## naquite (FeSi), +2.4% uniaxial strain along [001]
DFT-PBE results
strain energy: 5.681 meV/atom
longitudinal stress in uniaxial tension (+) or compression (−): 6.819 GPa

## AsGa6Sb5 in Cm, monoclinic, +2.25% shear strain between [001] and [010]
DFT-PBE results
strain energy: 0.939 meV/atom
shear stress: 0.477 GPa

## wurtzite AlN in P63mc, +0.75% biaxial strain in the (0001) plane
DFT-PBE results
strain energy: 1.585 meV/atom
average of the two in-plane principal stresses (tension taken as positive): 3.267 GPa

## As3Ga2In in Imm2, orthorhombic, +4.5% uniaxial strain along [001]
DFT-PBEsol results
strain energy: 10.43 meV/atom
longitudinal stress in uniaxial tension (+) or compression (−): 3.175 GPa

## NaCl-type CaSe, +0.75% uniaxial strain along [110]
PET-OMat-S+D3(BJ) (machine-learned potential) results
strain energy: 0.333 meV/atom
longitudinal stress in uniaxial tension (+) or compression (−): 0.569 GPa

## CuPt-ordered InP0.5As0.5, +1% uniaxial strain along [0001], other dimensions held
GFN1-xTB (tight binding) results
strain energy: 0.808 meV/atom
longitudinal stress in uniaxial tension (+) or compression (−): 0.944 GPa

## ordered Ge0.2Si0.8C in I-4m2, tetragonal, +1.2% uniaxial strain along [110]
PET-OMat-S+D3(BJ) (machine-learned potential) results
strain energy: 1.573 meV/atom
longitudinal stress in uniaxial tension (+) or compression (−): 3.910 GPa

## ordered NiGe0.25Si0.75 in R3, rhombohedral, +3% biaxial strain in the (0001) plane
MACE-MPA-0 (machine-learned potential) results
strain energy: 13.50 meV/atom
average of the two in-plane principal stresses (tension taken as positive): 5.813 GPa

## Ag5CuSn2 in Pmm2, orthorhombic, +0.75% uniaxial strain along [100]
MACE-MPA-0 (machine-learned potential) results
strain energy: 0.172 meV/atom
longitudinal stress in uniaxial tension (+) or compression (−): 0.382 GPa

## Al2Cu in I4/mmm, +1% uniaxial strain along [100]
EAM (force field) results
strain energy: 0.831 meV/atom
longitudinal stress in uniaxial tension (+) or compression (−): 1.971 GPa

## GeRb2S3 in C2/m, monoclinic, +3% biaxial strain in the (001) plane
AM05 results
strain energy: 4.989 meV/atom
average of the two in-plane principal stresses (tension taken as positive): 0.754 GPa

## AlGa2InSb4 in P-4m2, tetragonal, -1.5% biaxial strain in the (100) plane, other dimensions held
AM05 results
strain energy: 5.323 meV/atom
average of the two in-plane principal stresses (tension taken as positive): -1.924 GPa

## ordered HgSe0.5Te0.5 in P3m1, trigonal, +2% uniaxial strain along [11-20]
DFT-PBEsol results
strain energy: 1.350 meV/atom
longitudinal stress in uniaxial tension (+) or compression (−): 0.693 GPa

## O3W in Pm-3m, cubic, -3% uniaxial strain along [110], other dimensions held
DFT-PBEsol results
strain energy: 17.15 meV/atom
longitudinal stress in uniaxial tension (+) or compression (−): -13.32 GPa

## Br7Ga4 in R-3m, rhombohedral, +1.5% biaxial strain in the (0001) plane, other dimensions held
PET-MAD-S 1.6 (machine-learned potential) results
strain energy: 1.539 meV/atom
average of the two in-plane principal stresses (tension taken as positive): 0.473 GPa

## FeI2, sheet, +2% uniaxial strain along a shortest lattice vector, other dimensions held
SevenNet-l3i5 (machine-learned potential) results
strain energy: 1.692 meV/atom
uniaxial stress as force per unit width (positive for tension): -0.207 N/m

## AlN3Ti4 MAX phase, -1.5% uniaxial strain along [0001]
PET-MAD-S 1.6+D3(BJ) (machine-learned potential) results
strain energy: 2.519 meV/atom
longitudinal stress in uniaxial tension (+) or compression (−): -4.769 GPa

## ordered Cd0.75Hg0.25Te in Cm, monoclinic, -1.5% biaxial strain in the (010) plane
PET-OMAD-S (machine-learned potential) results
strain energy: 2.653 meV/atom
average of the two in-plane principal stresses (tension taken as positive): -0.812 GPa

## Ti2Si3C5 in R3m, -2.4% biaxial strain in the (0001) plane
PET-OMat-S (machine-learned potential) results
strain energy: 18.07 meV/atom
average of the two in-plane principal stresses (tension taken as positive): -10.86 GPa

## CHf2N3Ti2 in Pmm2, orthorhombic, +5.4% shear strain between [010] and [001]
MACE-MPA-0 (machine-learned potential) results
strain energy: 14.13 meV/atom
shear stress: 7.764 GPa

## cubic KNbO3, +2% biaxial strain in the (001) plane
LAK results
strain energy: 12.77 meV/atom
average of the two in-plane principal stresses (tension taken as positive): 8.082 GPa

## ordered Sn0.25Si0.75O2 in C2/m, monoclinic, +0.5% biaxial strain in the (100) plane
SevenNet-0 (machine-learned potential) results
strain energy: 0.670 meV/atom
average of the two in-plane principal stresses (tension taken as positive): 2.388 GPa

## alpha-F3Fe, +3.38% shear strain between [11-20] and [1-100]
MACE-MPA-0 (machine-learned potential) results
strain energy: 2.420 meV/atom
shear stress: 1.586 GPa

## AgLiNbO6Ta in R3, rhombohedral, +1% uniaxial strain along [0001]
DFT-PBE results
strain energy: 0.514 meV/atom
longitudinal stress in uniaxial tension (+) or compression (−): 1.599 GPa